Computed values

At the PBEsol level, monoclinic Mn3Pd4 in C2/m, monoclinic (remark: not the ground state) shows an E_f of -0.01 eV per atom.